Calculated properties

C16H9N3O2 (Cc)
functional: r2SCAN+rVV10
effective mass of holes at an angle of 6° to [101]: 11 m_0
hole effective mass mh* at 20° from [001]: 19 m_0
b-axis hole effective mass: 35 m_0

H6 Na3 Rh1 (Pnma)
functional: r2SCAN
b-axis hole effective mass: 34 m_0

foordite SnNb2O6
functional: r2SCAN
hole mass 34° off the bc-plane normal: 0.48 m_0
hole effective mass mh* at 34° from [001]: 1.9 m_0
b-axis hole effective mass: 5.3 m_0

C16H20O3 (P-1)
functional: r2SCAN+rVV10
hole effective mass mh* at 13° from [001]: 2.8 m_0
effective hole mass at 3 degrees from the direction perpendicular to the a–c plane: 5.0 m_0
hole mass 14° off the bc-plane normal: 12 m_0

Ba1 O6 Ta2 (Pbam)
functional: r2SCAN
hole effective mass along c: 1.1 m_0
b-axis hole effective mass: 4.0 m_0
hole mass along the a-axis: 6.7 m_0

Be2 Mg1 P2 (P-3m1)
functional: r2SCAN
hole effective mass in the ab plane: 0.51 m_0
hole effective mass along c: 1.4 m_0

ordered Ba0.5Ca0.5InCl3 (R3)
functional: r2SCAN+rVV10
hole effective mass in the ab plane: 2.9 m_0
hole effective mass along c: 2.0 m_0

pyrargyrite Ag3SbS3
functional: r2SCAN+rVV10
hole effective mass in the ab plane: 0.39 m_0
hole effective mass along c: 0.86 m_0

LaY3O6 (C2)
functional: r2SCAN
effective hole mass along a direction 9° from the a axis: 3.8 m_0
b-axis hole effective mass: 7.7 m_0
effective mass of holes at 9° to the ab-plane normal: 8.1 m_0

Cd3SnCl8 (R-3m)
functional: r2SCAN+rVV10
hole effective mass in the ab plane: 2.0 m_0
hole effective mass along c: 4.1 m_0

Nb2 O7 Ti1 (Cm)
functional: r2SCAN
b-axis hole effective mass: 4.0 m_0

O4 Sc1 V1 (P2/c)
functional: r2SCAN
effective hole mass along a direction 4° from the a axis: 0.76 m_0
effective mass of holes at 4° to the ab-plane normal: 2.4 m_0
b-axis hole effective mass: 14 m_0

Cl2 F4 Re1 Tl2 (C2/m)
functional: r2SCAN+rVV10
b-axis hole effective mass: 8.3 m_0

C10H10ClNO (P21)
functional: r2SCAN+rVV10
hole effective mass along c: 1.5 m_0
mh* normal to the bc plane: 3.8 m_0
b-axis hole effective mass: 20 m_0

ordered BaTe0.75S0.25 (P2/c)
functional: r2SCAN+rVV10
effective mass of holes at an angle of 9° to [10−1]: 0.57 m_0
effective mass of holes at an angle of 9° to [101]: 0.98 m_0
b-axis hole effective mass: 1.1 m_0

C16H30N4O2S2 (P-1)
functional: r2SCAN+rVV10
[1−10] hole mass: 4.0 m_0

Al2 As6 Ca5 (Pbam)
functional: r2SCAN
hole effective mass along c: 0.21 m_0
b-axis hole effective mass: 1.6 m_0
hole mass along the a-axis: 35 m_0

RbCaBi (P4/nmm)
functional: r2SCAN+rVV10
hole effective mass in the ab plane: 1.8 m_0
hole effective mass along c: 22 m_0

In1 Mo2 O8 V1 (P-3m1)
functional: r2SCAN+U
hole effective mass in the ab plane: 4.7 m_0

At1 Fr2 O6 Rb3 (C2/m)
functional: r2SCAN
[101] hole mass: 5.5 m_0
[10−1] hole mass: 9.0 m_0
b-axis hole effective mass: 19 m_0

C18H20N4NiO6 (P-1)
functional: r2SCAN+rVV10
[110] hole mass: 1.1 m_0
effective mass of holes at 12° to the ab-plane normal: 15 m_0

Au1 Cl1 (P4_2/ncm)
functional: r2SCAN+rVV10
hole effective mass in the ab plane: 0.54 m_0
hole effective mass along c: 12 m_0

As1 C1 Li1 Mn1 O7 (P2_1)
functional: r2SCAN+U
b-axis hole effective mass: 5.0 m_0
hole effective mass along c: 14 m_0
mh* normal to the bc plane: 18 m_0

Ag1 Cd2 Ga1 Se4 (I-42m)
functional: r2SCAN+rVV10
hole effective mass in the ab plane: 0.98 m_0
hole effective mass along c: 0.50 m_0

As2 Cs2 Na1 Tl1 (Ibam)
functional: r2SCAN+rVV10
hole mass along the a-axis: 0.39 m_0
hole effective mass along c: 1.0 m_0
b-axis hole effective mass: 2.7 m_0

As2 Ba3 S8 (P2_1/c)
functional: r2SCAN+rVV10
b-axis hole effective mass: 0.45 m_0
hole effective mass along c: 3.2 m_0

C16H14Cl2Cu2N2O2 (P21/c)
functional: r2SCAN+rVV10
b-axis hole effective mass: 3.5 m_0
hole effective mass along c: 14 m_0

Bi1 Ca1 Co1 O5 (P2_1/c)
functional: r2SCAN+U
b-axis hole effective mass: 8.9 m_0
hole effective mass mh* at 9° from [001]: 10 m_0
hole mass 9° off the bc-plane normal: 37 m_0

Na2MnFeO4 (P2/m)
functional: r2SCAN+U
b-axis hole effective mass: 0.73 m_0
hole mass along the a-axis: 1.7 m_0

δ-Mg(BH4)2
functional: r2SCAN
hole effective mass in the ab plane: 3.7 m_0
hole effective mass along c: 2.4 m_0

Be1 S5 Zn4 (I-4m2)
functional: r2SCAN
hole effective mass in the ab plane: 0.66 m_0
hole effective mass along c: 0.89 m_0

Mn1 O3 Pb1 (C2/c)
functional: r2SCAN+U
b-axis hole effective mass: 1.2 m_0
hole mass along the a-axis: 1.4 m_0
hole effective mass mh* normal to the (001) plane: 4.7 m_0